First-principles data

rhombohedral Ba$_{2}$AuO$_{2}$F [R$\bar{3}$m]
functional: HSE06
calculated E$_{gap}$: 3.60 eV